cubic nickel iodine boracite (Ni3B7O13I) by HSE06 hybrid DFT → optical permittivity ε_opt 3.78, index of refraction (n) 1.94, optical anisotropy Δn 0.000, sub-gap reflectivity R 0.103, αel 25.1 Å³ per formula unit
gallium tantalate (GaTaO4) (Cmmm), hole carriers by HSE06+SOC → thermoelectric power (TEP) at 900 K with doping of 1e+18 per cubic centimetre 724 μV K⁻¹, thermoelectric power (TEP) at 900 K with doping of 1e+19 per cubic centimetre 526 μV K⁻¹, thermoelectric power (TEP) at 900 K with doping of 1e+20 per cubic centimetre 332 μV K⁻¹, thermoelectric power (TEP) at 900 K with doping of 1e+21 per cubic centimetre 165 μV K⁻¹